Calculated properties

The band of the antisymmetric C-H stretch of CH3 bonded to Si (2 modes per cell) at the reacting site after the step SiH3CH3(g) → SiH2CH3* + H* (at neighbouring atoms of two dimers in one row (bare Si and bare Ge)) on clean (2 × 1) Si(001) surface (2.4 nm² cell) was studied in PBEsol (remark: the product may have lower forms), where its harmonic vibrational frequency (intensity-weighted average) equals 3036 cm^-1.
Within RPBE at r2SCAN's lattice, a complex of a substitutional C impurity at the Si site and a substitutional As impurity at the Si site (C_Si–As_Si) in quartz (SiO2) (P3221, #154) (charge +1, C1 symmetry, local vibrational mode: the 2nd highest of 2) (remark: its lab check passed, but had no case like this) is found to have a harmonic vibrational frequency of 1430 cm^-1.
A complex of a substitutional Sc impurity at the Hf site and a substitutional C impurity at the O site (Sc_Hf–C_O) in m-HfO2 (charge +2, at a 3-fold site of O, C1 symmetry, local vibrational mode: the highest of 2, mainly a stretch of O-C) was studied in HSE06 at r2SCAN's lattice (remark: its lab check passed, but had no case like this), where its harmonic vibrational frequency equals 1130 cm^-1.
The band of the scissor of NH2 bonded to Mo and Si (one mode per cell) at the reacting site after the step Mo(CO)6 → Mo(CO)5* + CO on (0001) surface of β-Si3N4 bearing 6.0 NH2 and 6.0 NH per square nanometer (1.5 nm² cell) was studied in PBEsol (remark: such values missed their lab check in r2SCAN+rVV10; the product may have lower forms), where its harmonic frequency equals 1527 cm^-1.
A complex of a vacancy on the Hf sublattice and a substitutional P impurity at the Si site (V_Hf–P_Si) in HfSiO4 (I41/amd, #141) (charge -1, C1 symmetry, local vibrational mode: the highest of 2 found about its light atoms, mainly a stretch of O-P) was studied in RPBE at r2SCAN's lattice (remark: its lab check passed, but had no case like this; further local modes may be missing; may lie within the host's longitudinal optical band), where its harmonic vibrational frequency equals 1157 cm^-1.
Within RPBE at r2SCAN's lattice, a complex of N at an interstitial site and a C self-interstitial (N_i–C_i) in 4H-SiC (4H polytype, charge +1, Cs symmetry, local vibrational mode: the highest of 5) is found to have a harmonic vibrational frequency of 1596 cm^-1.
Within ωB97X-D3(BJ), gaseous TeO2F (name: fluorodioxotellurium) is found to have a harmonic vibrational wavenumber (mode 1 of 6, in increasing order) of 151 cm^-1, a harmonic vibrational wavenumber (mode 2 of 6, in increasing order) of 213 cm^-1, a harmonic vibrational wavenumber (mode 3 of 6, in increasing order) of 263 cm^-1, a harmonic vibrational wavenumber (mode 4 of 6, in increasing order) of 592 cm^-1, a harmonic vibrational wavenumber (mode 5 of 6, in increasing order) of 639 cm^-1 and a harmonic vibrational wavenumber (mode 6 of 6, in increasing order) of 939 cm^-1.
Within RPBE at r2SCAN's lattice, C on Al's site next to Cl on O's site in α-Al2O3 (R-3c) (charge +2, C1 symmetry, local vibrational mode: the 3rd highest of 3, mostly of atoms other than the defect's C) (remark: its lab check passed, but had no case like this) is found to have a harmonic vibrational frequency of 1057 cm^-1.
Within r2SCAN, a complex of H at an interstitial site and H at an interstitial site (H_i–H_i) in anatase (TiO2) (charge +2, C2h symmetry, local vibrational mode: the highest of 4, shared by the defect's H and H) is found to have a harmonic vibrational frequency of 3574 cm^-1, an ω_harm (H → D at both defect H sites) of 2599 cm^-1 and a harmonic wavenumber after ¹⁶O → ¹⁸O isotopic substitution of one oxygen atom 0.98 Å from the defect's hydrogen of 3562 cm^-1.
Within ωB97X-D3(BJ), gaseous SiFBr⁻ (doublet, anion of: bromofluorosilylene) is found to have a harmonic vibrational wavenumber (mode 1 of 3, in increasing order) of 178 cm^-1, a harmonic vibrational wavenumber (mode 2 of 3, in increasing order) of 311 cm^-1 and a harmonic vibrational wavenumber (mode 3 of 3, in increasing order) of 708 cm^-1.
Within rev-vdW-DF2, the band of the umbrella of SiH3 bonded to Si (2 modes per cell) at the reacting site after the step Si2H6(g) → SiH3* + SiH3* (at the two atoms of one dimer (bare Si and bare Si)) on 2×1 Si0.5Ge0.5(001) with an adlayer of hydrogen everywhere but the reacting site (2.5 nm² cell) (remark: the product may have lower forms) is found to have a harmonic vibrational frequency (intensity-weighted average) of 829 cm^-1.
gaseous La(OH)⁺ (doublet, cation of: hydroxolanthanum) was studied in ωB97X-D3(BJ), where its harmonic vibrational wavenumber (mode 1 of 4, in increasing order) equals 436 cm^-1, its harmonic vibrational wavenumber (mode 2 of 4, in increasing order) equals 442 cm^-1, its harmonic vibrational wavenumber (mode 3 of 4, in increasing order) equals 653 cm^-1 and its harmonic vibrational wavenumber (mode 4 of 4, in increasing order) equals 3914 cm^-1.
A complex of an O self-interstitial and a substitutional Zr impurity at the In site (O_i–Zr_In) in c-In2O3 (charge +1, C1 symmetry, local vibrational mode: the highest of 2, mainly a stretch of O-O) was studied in PBEsol at r2SCAN's lattice (remark: its lab check passed, but had no case like this), where its harmonic vibrational frequency equals 913 cm^-1.
Within PBEsol, the band of the Si-H stretch of SiH bonded to two Ge (one mode per cell) at the reacting site after the step Cl* + H* → HCl(g) (with both atoms from the first of two neighbouring top atoms that aren't dimerised (SiH-Cl and SiH-H); each site atom also has an outer H) on otherwise H-covered Ge(001)-2×1, with its top layer of Si (2.6 nm² cell) (remark: the product may have lower forms) is found to have a harmonic frequency of 2094 cm^-1.
gaseous TaOBr2 (name: dibromooxotantalum) was studied in ωB97X-D3(BJ), where its harmonic vibrational wavenumber (mode 1 of 6, in increasing order) equals 43 cm^-1, its harmonic vibrational wavenumber (mode 2 of 6, in increasing order) equals 67 cm^-1, its harmonic vibrational wavenumber (mode 3 of 6, in increasing order) equals 191 cm^-1, its harmonic vibrational wavenumber (mode 4 of 6, in increasing order) equals 255 cm^-1, its harmonic vibrational wavenumber (mode 5 of 6, in increasing order) equals 320 cm^-1 and its harmonic vibrational wavenumber (mode 6 of 6, in increasing order) equals 1042 cm^-1.
gaseous As(NH2)⁻ (doublet, anion of: amidoarsenic) was studied in ωB97X-D3(BJ), where its harmonic vibrational wavenumber (mode 1 of 6, in increasing order) equals 498 cm^-1, its harmonic vibrational wavenumber (mode 2 of 6, in increasing order) equals 636 cm^-1, its harmonic vibrational wavenumber (mode 3 of 6, in increasing order) equals 880 cm^-1, its harmonic vibrational wavenumber (mode 4 of 6, in increasing order) equals 1567 cm^-1, its harmonic vibrational wavenumber (mode 5 of 6, in increasing order) equals 3543 cm^-1 and its harmonic vibrational wavenumber (mode 6 of 6, in increasing order) equals 3632 cm^-1.
gaseous InOCl⁺ (doublet, cation of: chlorooxoindium) was studied in ωB97X-D3(BJ), where its harmonic vibrational wavenumber (mode 1 of 4, in increasing order) equals 121 cm^-1, its harmonic vibrational wavenumber (mode 2 of 4, in increasing order) equals 124 cm^-1, its harmonic vibrational wavenumber (mode 3 of 4, in increasing order) equals 450 cm^-1 and its harmonic vibrational wavenumber (mode 4 of 4, in increasing order) equals 685 cm^-1.
The band of the Ga-H stretch of GaH bonded to three N (one mode per cell) at the reacting site after the step H2(g) → H* + H* (at an adatom and the nearest rest atom (bare Ga and bare Ga)) on clean GaN(0001)-2×2 with Ga adatoms (1.0 nm² cell) was studied in PBEsol (remark: the product may have lower forms), where its harmonic frequency equals 1920 cm^-1.
Within ωB97X-D3(BJ), gaseous Os(OH)⁺ (quintet, cation of: hydroxoosmium) is found to have a harmonic vibrational wavenumber (mode 1 of 3, in increasing order) of 696 cm^-1, a harmonic vibrational wavenumber (mode 2 of 3, in increasing order) of 793 cm^-1 and a harmonic vibrational wavenumber (mode 3 of 3, in increasing order) of 3747 cm^-1.
The band of the scissor of NH2 bonded to Al (4 modes per cell) at the reacting site before the step N-H* + Hf(NMe2)4 → N-Hf(NMe2)3* + HNMe2 on AlN(10-10), with one NH2 on each top Al and one H on each top N (0.9 nm² cell) was studied in rev-vdW-DF2, where its harmonic vibrational frequency (intensity-weighted average) equals 1520 cm^-1.
Within ωB97X-D3(BJ), gaseous GeS2⁺ (doublet, cation of: germanium disulfide) is found to have a harmonic vibrational wavenumber (mode 1 of 4, in increasing order) of 98 cm^-1, a harmonic vibrational wavenumber (mode 2 of 4, in increasing order) of 118 cm^-1, a harmonic vibrational wavenumber (mode 3 of 4, in increasing order) of 372 cm^-1 and a harmonic vibrational wavenumber (mode 4 of 4, in increasing order) of 560 cm^-1.
Within PBEsol at r2SCAN's lattice, C on O's site next to interstitial H in beta-Ga2O3 (C2/m) (charge -1, at a 3-fold site of O, Cs symmetry, local vibrational mode: the 3rd highest of 4, a bend or wag of H across its bond to C) is found to have a harmonic vibrational frequency of 831 cm^-1.